formula, symmetry, case, theory, remark, result
NbS, P-6m2, -, HSEsol, -, density of electronic states g(E) within roughly 0.2 eV on either side of the Fermi level 0.496 states/eV per atom; mean magnitude of the group velocity on the Fermi surface 6.974 10⁵ m/s
InTi2Hf2, Pmmm, +1% biaxial strain in the (001) plane, PET-OMAD-S (machine-learned potential), -, mean atomic volume 19.7 Å^3/atom
SnCu2O4, C2/m, -, HSE06 hybrid DFT, -, highest spin moment of any atom 0.742 μ_B
Ru2SiGe, P21, -, PET-OMat-S (machine-learned potential), -, "shear modulus (VRH average) 78.04 GPa; E_VRH 204.3 GPa; Poisson's ratio (Voigt–Reuss–Hill average) 0.309; polycrystalline longitudinal elastic wave velocity vl 5.600 km s⁻¹; speed of sound (shear waves, polycrystal) 2.943 km s⁻¹; Debye temperature ΘD from the average sound velocity 407.0 K"
Li2CdSiS2Se2, Cc, -, HSE06 hybrid DFT, -, theoretical direct band gap 3.063 eV
MgK2Cl2I2, I4/mmm, -, LMBJ, -, directionally averaged hole effective mass (harmonic mean) 1.686 m_e
LiKCsSb, P21/m, -, HSE06 hybrid DFT, doubtful: it includes the strain energy of another functional's geometry, formation energy from the elements -0.54 eV atom⁻¹
Ti2CSb, P63/mmc, -, PET-OMat-S (machine-learned potential), -, shear modulus (VRH average) 70.09 GPa; E_VRH 177.9 GPa; elastic modulus C11 215.4 GPa; elastic modulus C12 98.91 GPa; elastic modulus C13 79.75 GPa; elastic modulus C33 209.2 GPa